Calculated properties

Within PBEsol, MgCaTe₂ (#123) is found to have a bulk modulus of 44 GPa. InAg₂ScO₄ (#164) was studied in r2SCAN, where its volume equals 14.3 Å³ per atom.